DFT results

C-substituted InSb (F-43m, 6.25% C occupancy on the In site, 9.0×10²⁰ cm⁻³), periodic array of neutral dopants, at the undoped r2SCAN+rVV10 lattice, no spin-orbit coupling
functional: HSE06 on r2SCAN geometries
remark: not checked against measurements; unreliable, as the coarse k-mesh may polarize the carriers falsely; its carriers are neither clearly free nor bound
valence band edge spin splitting (minority minus majority): 0.018 eV